crystal  symmetry  system  method  remark  result
ordered Mg0.2Zn0.8S0.6Se0.4  I-4m2  lattice fixed to that of CdZn4S3Se2  PET-MAD-S 1.6 (machine-learned potential)  -  elastic constant C44 36.24 GPa; VRH Poisson's ratio 0.298; longitudinal sound speed in the polycrystalline material 4.886 km s⁻¹; polycrystalline shear wave velocity 2.623 km s⁻¹; Debye temperature derived from elastic moduli 312.0 K
Pt2RhRu5  P3m1  +0.75% [11-20] uniaxial strain  PET-OMAD-S (machine-learned potential)  -  strain energy 1.004 meV/atom; axial stress under uniaxial loading (tensile positive) 3.057 GPa
InAgMgTe3  Cm  -  PET-MAD-S 1.6 (machine-learned potential)  without LO-TO splitting  highest phonon wavenumber at q = 0 (without LO–TO splitting) 262 cm^-1
Fe3Nb  Pm-3m  lattice fixed to that of VFe3  DFT-PBEsol  -  net spin moment 0.6 μB/atom